Calculated properties

WMoS3Te, nanosheet
functional: DFT-r2SCAN
remark: doubtful
ionization potential: 6.05 eV

InGaSe2, sheet, +2% uniaxial strain along a shortest lattice vector
functional: revPBE
remark: doubtful
ionization potential: 5.82 eV

InS, nanosheet, uniaxially strained in-plane by +1.5%, normal to a shortest lattice vector
functional: DFT-PBE
ionization potential: 6.30 eV

BiSbSe3, nanosheet, ε_biax = +0.75% in plane
functional: PBE0@PBE
remark: doubtful
ionization potential: 6.34 eV